DFT results

At the RPBE//r2SCAN+rVV10 level, the reaction Ru(EtCp)(NC4H4) → Ru(EtCp)* + NC4H4* (Ru(EtCp)(NC4H4) = (ethylcyclopentadienyl)(pyrrolyl)ruthenium) on bare (110) face of molybdenum (1.12 nm² cell) (remark: r2SCAN+rVV10 missed its lab check on barriers; a higher saddle may lie on the way) shows a transition-state energy (relative to the separated reactants) of -1.51 eV.
According to PBE0-D3(BJ)//ωB97X-D3(BJ), the gas-phase dissociative electron attachment e⁻ + Mn(MeCp)(CO) → Mn(MeCp)⁻ + CO (remark: not checked against measurements) has a thermochemical threshold energy at 0 K of 0.30 eV.
At the LAK on r2SCAN geometries level, a Ga atom (neighbours O at 1.83, 1.83, 1.84 and 1.86 Å; nearest metal Zn at 3.09 Å; 4.48 Å from the defect) at an O vacancy (charge +1; the missing O was bonded to 3 Ga; nearest metals Ga at 1.8 Å, Ga at 1.8 Å, Ga at 2.4 Å, Ga at 3.3 Å and Zn at 3.4 Å) in amorphous In-Ga-Zn oxide (In:Ga:Zn = 1:2:1) (remark: a learned potential made the glass; this form is never the stable one in HSE06) shows a net s spin on the atom (in its PAW sphere) of 0.001 electrons, a net p spin on the atom (in its PAW sphere) of 0.002 electrons and a net d spin on the atom (in its PAW sphere) of 0.001 electrons.
At the LAK on r2SCAN geometries level, an In atom (bonded to 6 O; 3.90 Å from the defect) at an O vacancy holding two H (charge +2; as one H on metal and a hydroxyl; the missing O was bonded to 4 In and 1 Zn; nearest metals Zn at 2.0 Å, In at 2.3 Å, In at 2.6 Å, In at 2.7 Å and In at 2.8 Å) in amorphous InZnO_x (In/Zn = 5/1) (remark: such values missed their lab check, which had only other elements; a learned potential made the glass) shows a quadrupole coupling C_Q of ¹¹⁵In of -162 MHz.
At the rev-vdW-DF2//r2SCAN+rVV10 level, SiBr4 adsorbed on hydroxylated anatase TiO2(001), with 4.7 terminal OH per nm² (coverage 0.78 per nm², intact) (remark: not checked against measurements; the real surface's reconstruction is left out) shows an adsorption energy (negative if bound) of -0.33 eV.
According to r2SCAN+rVV10, the 8-formula-unit CaTiO3 perovskite supercell with 3 La substituted for Ca and 3 Al for Ti (one quasi-random cell, stress-free, space group P1) (remark: not checked against measurements) has a mean bond length of Al of 1.908 Å, a shortest bond of Al of 1.881 Å, an effective coordination number of Al of 6, a largest displacement of Al from its ideal site of 0.05 Å and a largest displacement of O from its ideal site of 0.50 Å.
According to optB88-vdW on rev-vdW-DF2 geometries, an ordered monolayer of the carboxylic acid C13H10O2 (R-COOH → RCOO* + H*, R = biphenyl-4-yl, H* on a surface anion) on bare α-Al2O3(0001) (5.11 molecules per nm², 2 per cell) (remark: not checked against measurements) has a reaction energy per molecule (from the uncoated surface and the gas, negative if favourable) of -3.23 eV.
At the B2GP-PLYP-D3(BJ)//ωB97X-D3(BJ) level, the gas-phase dissociative electron attachment e⁻ + GeH2(NH2)2 → GeH2(NH2)⁻ + NH2 (remark: not checked against measurements) shows a thermochemical threshold energy at 0 K of 2.27 eV.
At the rev-vdW-DF2 level, CH3C adsorbed on Ir(111) (remark: this method missed its lab check) shows a formation energy (against CH4(g) and H2(g)) of 0.64 eV.
According to rev-vdW-DF2//PBE0-D3(BJ), the gas-phase reaction PtCl2 → PtCl + Cl (remark: not checked against measurements; spin-orbit coupling is treated only roughly) has a reaction enthalpy at 298 K of 370.1 kJ/mol.
At the rev-vdW-DF2 level, an ordered monolayer of the thiol C12H26S (R-SH → RS* + H*, R = dodecyl, H* on a surface anion) on bare wurtzite ZnO(10-10) (3.98 molecules per nm², 2 per cell) (remark: this kind of calculation missed its lab check) shows a monolayer thickness (from the uncoated surface's top atom to the molecules', not counting H) of 12.7 Å.
At the B3LYP-D4/C-PCM level, the first transition state in the aqueous cleavage of the Si-N bond of SiH3-NHSiH3 (a cluster model of hydrogen-rich nitride or polysilazane) by HF2⁻ (3 further explicit waters, etchant at 1 mol/L, associative path; at this point: Si-F forms and H transfer) shows a Si-N distance (bond to the leaving group) of 1.820 Å, a magnitude of the imaginary frequency of 471 cm-1, a Si-F distance (forming bond) of 1.986 Å and an angle between the forming bond and the bond to the leaving group of 85 degrees.
At the ωB97M-V//ωB97X-D3(BJ) level, the gas-phase dissociative electron attachment e⁻ + CH2FCHF → C2H3F + F⁻ (parent molecule: 1,2-difluoroethyl radical) (remark: not checked against measurements) shows a thermochemical threshold energy at 0 K of -1.36 eV.
According to DFT (PBEsol), B1-phase GaN with Ca occupying 25% and Zr occupying 25% of cation sites (stress-free, one quasi-random Ga24Ca12Zr12N48 cell) (remark: not checked against measurements) has a lattice constant a of 4.558 Å.
At the PBEsol on rescaled r2SCAN geometries level, interstitial O in Ti2N (P42/mnm) (under 1 bar each of H2O and H2, if no compound forms) (remark: not checked against measurements; beyond the dilute limit, so only a formal value) shows a log10 of the solubility in O atoms per host atom (100 °C) of 21.9, a log10 of the solubility in O atoms per host atom (400 °C) of 11.2 and a log10 of the solubility in O atoms per host atom (800 °C) of 6.3.
At the r2SCAN ΔSCF level, a N-on-Si antisite in beta-Si3N4 (charge -1, atom: N with 2 N at 1.34 to 1.37 Å, part of the defect) (remark: such values missed their lab check; less sure, as charge may have moved towards the hole) shows a core-level N 1s binding-energy shift (relative to the mean over N's sites in the perfect crystal) of 2.56 eV and a final-state (screening) part of the N 1s shift (relative to the mean over N's sites in the perfect crystal) of -1.15 eV.
According to LAK on r2SCAN geometries, a Zn atom (neighbours O at 1.94, 1.98, 2.06 and 2.17 Å; nearest metal Zn at 2.72 Å; 5.45 Å from the defect) at an O vacancy holding one H (charge 0; as H on metal; the missing O was bonded to 1 Ga and 3 Zn; nearest metals Zn at 1.7 Å, Zn at 1.9 Å, Zn at 2.3 Å, Ga at 2.7 Å and Zn at 3.3 Å) in amorphous GaZnO_x (Ga/Zn = 1/2) (remark: a learned potential made the glass; this form is never the stable one in HSE06) has a net s spin on the atom (in its PAW sphere) of 0.004 electrons, a net p spin on the atom (in its PAW sphere) of 0.003 electrons and a net d spin on the atom (in its PAW sphere) of 0.002 electrons.
At the HSE06 hybrid DFT level, monoclinic (P21/c) ZrO2 with Sc on 6.25% of the cation sites and V on 6.25% of the cation sites (stress-free, one quasi-random Zr28Sc2V2O64 cell) (remark: not checked against measurements) shows a shortest edge of the pseudocubic cell of 5.121 Å, a middle edge of the pseudocubic cell of 5.158 Å and a longest edge of the pseudocubic cell of 5.348 Å.
According to r2SCAN meta-GGA, an O atom (bonded to 4 In; 3.05 Å from the defect) at an O vacancy holding one H (charge -1; as H on metal; the missing O was bonded to 2 In, 1 Ga and 1 Zn; nearest metals Zn at 1.9 Å, Ga at 2.0 Å, In at 2.6 Å, In at 2.8 Å and Ga at 3.2 Å) in InGaZnO4 (amorphous, low density, 5.53 g/cm³) (remark: such values missed their lab check; a learned potential made the glass; metals trap two of the electrons, and in HSE06 such forms are almost never as stable as charge +1) has a quadrupole coupling C_Q of ¹⁷O of 1.87 MHz and a field-gradient asymmetry η of 0.44.
At the r2SCAN (VASP) level, lead substituting for silicon at a double Shockley-type stacking fault on (0001), (6,2) in Zhdanov notation, in hexagonal SiC (P63mc, no. 186) (4H polytype, Zhdanov numbers counted towards the Si face, charge 0) (remark: not checked against measurements) shows a segregation energy (on the site nearest the fault plane, negative if bound, from the bulk's hexagonal site) of 0.046 eV and a segregation energy (on the lowest site near the fault, negative if bound, from the bulk's hexagonal site) of 0.045 eV.
At the r2SCAN meta-GGA level, the 10 non-hydroxyl O atoms (those within 4 Å of the defect) at interstitial H (charge -1; as a hydroxyl; nearest metals Ga at 2.4 Å, Zn at 2.7 Å, Ga at 2.9 Å, In at 3.1 Å and In at 3.2 Å) in amorphous In-Ga-Zn oxide (In:Ga:Zn = 1:3:2) (remark: not checked against measurements; a learned potential made the glass; metals trap two of the electrons, and in HSE06 such forms are almost never as stable as charge +1; includes a lasting rearrangement of the glass; without the cell's charged background, about 0.2 eV higher per unit of positive charge) shows a mean initial-state O 1s binding-energy shift (relative to the same atoms without the defect) of -0.15 eV.
At the LAK on r2SCAN geometries level, an O atom (bonded to 1 Ga and 2 Zn at 1.88 to 2.03 Å) in amorphous multicomponent oxide with In, Ga and Zn cations in a mole ratio of 2:2:1 (defect-free, quenched sample 1) (remark: such values missed their lab check; a learned potential made the glass) shows a quadrupole coupling C_Q of ¹⁷O of -3.13 MHz.
At the HSE06 hybrid DFT level, Sc/Nb co-substituted Pca2₁ ZrO2 (Sc on 6.25% of cation sites, Nb on 6.25% of cation sites) (stress-free, one quasi-random Zr28Sc2Nb2O64 cell, single domain, axis 1 the long one and 3 along the polarization as counted from fluorite) (remark: not checked against measurements) shows a piezoelectric constant d33 of -1.6 pm/V, a piezoelectric constant d31 of -5.9 pm/V, a piezoelectric constant d32 of -2.5 pm/V, a piezoelectric constant d15 of -5.0 pm/V, a piezoelectric constant d24 of 7.6 pm/V and a piezoelectric constant d33,f of a clamped film (along c) of -3.76 pm/V.
At the DFT-LDA level, perovskite SrTiO3 ((001) film at +2% biaxial strain, space group Ima2, pseudocubic axes a ≤ b, single domain at 0 K and fixed strain) (remark: the same calculation in r2SCAN+rVV10 missed its lab check; the cell is polar, so this may be a frozen ferroelectric's response; omits the quantum motion that keeps real SrTiO3 non-polar) shows a permittivity between fields of ±1 MV/cm (normal to the film) of 86.1, a polarization induced by 1 MV/cm (normal to the film) of 7.53 μC/cm² and an energy density stored at 1 MV/cm (normal to the film) of 3.66 J/cm³.